Computed values

CaNd₃ON₃ in P4/mmm, no. 123 by the free ion's multiplets -> effective magnetic moment of the free f ion at room temperature 3.7 μ_B
Nd2Ti2O7 in P21 by the free ion's multiplets -> effective magnetic moment of the free f ion at room temperature 3.7 μ_B
Cs₂LiCeCl₆ in Fm3̄m, no. 225 by the free ion's multiplets -> effective magnetic moment of the free f ion at room temperature 2.6 μ_B